Simulation summary

vdW-DF2 run on AuMgY4Zn2 (R-3m), neutral Y-on-Mg antisite (Y_Mg), 32-atom simulation cell finished: density of states within about 0.4 eV of the Fermi energy = 0.973 states/eV per atom
DFT-r2SCAN run on Mg3Y3PdCuGa (P3) finished: density of states within about 0.4 eV of the Fermi energy = 0.686 states/eV per atom
BEEF-vdW run on Hf8CN4 (R-3m) finished: density of states within about 0.4 eV of the Fermi energy = 0.441 states/eV per atom
DFT-r2SCAN run on AlMn8Ti3 (P3m1), neutral Ti-site vacancy (V_Ti) (next to 1 Al, 12 Mn and 3 Ti), 36-atom simulation cell (remark: doubtful: a missing or small moment may come from starting with too little spin, or none) finished: density of states within about 0.4 eV of the Fermi energy = 1.023 states/eV per atom